First-principles data

Calculations on carbon at the oxygen position in monoclinic HfO$_2$ [P2$_1$/c] (oxygen site having 4 hafnium neighbours, mean distance 2.20 Å, excess of spin-up over spin-down worth 1 μB at charge -1 and 0 μB at charge -2) with DD-r2SCAN (remark: one charge is never the lowest (negative U); such values missed their lab check) yield a relaxation energy in charge state -1, from the equilibrium geometry of charge state -2 of 1.00 eV, a Huang-Rhys parameter for charge state -1, from the relaxed geometry of charge state -2 of 27, an effective mode energy in charge state -1, one-dimensional -1/-2 configuration coordinate of 31 meV, a relaxation energy in charge state -2, from the equilibrium geometry of charge state -1 of 1.02 eV, a Huang-Rhys parameter for charge state -2, from the relaxed geometry of charge state -1 of 26 and an effective mode energy in charge state -2, one-dimensional -1/-2 configuration coordinate of 32 meV.